Calculated properties

Ni(dmap) adsorbed on Ni(111), dmap: 1-dimethylamino-2-propoxide
functional: rev-vdW-DF2
remark: this method missed its lab check
ΔEf (vs. Ni(s), CH4(g), H2O(g), NH3(g), H2(g)): 3.97 eV

amorphous multicomponent oxide with In, Ga and Zn cations in a mole ratio of 5:1:6, O atom (bonded to 3 In and 1 Zn; 2.60 Å from the defect) at interstitial H (charge -1; as H on metal; nearest metals In at 1.9 Å, In at 1.9 Å, In at 2.8 Å, Zn at 3.0 Å and Zn at 3.2 Å)
functional: LAK on r2SCAN geometries
remark: such values missed their lab check; a learned potential made the glass; usually not the lowest form at this charge
C_Q (e²qQ/h) of ¹⁷O: -1.42 MHz

W(CO)6 adsorbed on hydroxylated monoclinic HfO2(-111), with 2.3 terminal OH, 2.3 bridging OH and 2.3 H2O per nm², coverage 0.76 per nm², intact
functional: RPBE-D3//r2SCAN+rVV10
remark: not checked against measurements
E_ads (negative for stable adsorption): -0.50 eV

gas-phase reaction CuCp(C2H4) → CuCp + C2H4
functional: a collision-limit estimate on PBE0-D3(BJ)
remark: not checked against measurements
log10 k∞ (s⁻¹), upper bound, 200 °C: -2.8
log10 k∞ (s⁻¹), upper bound, 300 °C: 0.6
log10 k∞ (s⁻¹), upper bound, 400 °C: 3.1

atomic H adsorbed on Mo(110) precovered with 8.9 Cl per nm², 1.12 nm² cell
functional: RPBE//rev-vdW-DF2
remark: the same calculation in rev-vdW-DF2 missed its lab check on clean surfaces; the layer rearranges into a higher form than its reference, and a lower one may exist
formation energy E_f with respect to gaseous H2: 0.04 eV
change in adsorption energy relative to the clean surface (positive = weaker binding): 0.62 eV

InGaZnO4 (R3m) with [Ge_Ga] = 7.7×10²⁰ cm⁻³ (6.25% of all Ga sites), periodically doped crystal, Ga and Zn segregated by layer, neutral dopants, cell held at the pristine r2SCAN size and shape, no spin-orbit interaction
functional: LAK on r2SCAN geometries
remark: the same calculation in HSE06 missed its lab check
computed doping-induced change in the separation of the host-like conduction and valence band edges: -0.046 eV

an N dangling bond (backed by two Si and one Ga) near the interface of Si3N4 on the polar faces of GaN, 1.1 Å into the amorphous Si3N4 from interface 1, the Ga face, (0001), of GaN against Si3N4, total charge 0, reaction: N• + H2 → N-H + H
functional: HISS
remark: one path at one site in one model; the released atom ends up bonded, not free; an end point may not be fully relaxed; more than one step, with one saddle converged; not checked against measurements
Ea (forward): 0.18 eV

gaseous InMe, name: methylindium
functional: ωB97M-V without VV10//ωB97X-D3(BJ)
dipole moment: 0.13 D